DFT results

We ran GLLB-SC on bismuth sodium titanate in P4mm (at 2 GPa) (remark: doubtful) and found that its conduction-band effective mass is 0.97 m₀. We ran DFT-PBE on Ga2AlPAs2 in P3m1 and found that its B0 is 68 GPa. When Ni2GeSi in Pmc2_1 ((001) plane strained biaxially by +1.2%) is calculated with MACE-MPA-0 (machine-learned potential), the strain energy per atom is 2.059 meV atom⁻¹ and the mean in-plane stress σ∥ (positive = tensile) is 2.113 GPa. When YScInAlO6 in R3 (uniaxial ε_[1-100] = +3%, ε⊥ = 0) is calculated with SevenNet-0 (machine-learned potential), the strain energy per atom is 9.076 meV atom⁻¹ and the applied uniaxial stress (σ > 0 for tension) is 7.779 GPa.